Simulation summary

clean NiSi(010) slab (Miller indices referred to the Pnma cell with b shortest), surface Ni atom (bonded to H and 4 Si, and to Al of the adsorbate; 0.2 Å above the adsorbate-free surface's top heavy atom) beside intact adsorbed AlH3(NMe3), coverage 0.89 per nm² by RPBE ΔSCF on r²SCAN+rVV10 geometries (remark: its lab check passed, but had no case like this; the thin slab distorts; the surface is metastable, as it has a lower form; at best metastable, as a reacted form is lower) → Ni 2p3/2 binding energy shift relative to the substrate peak -0.28 eV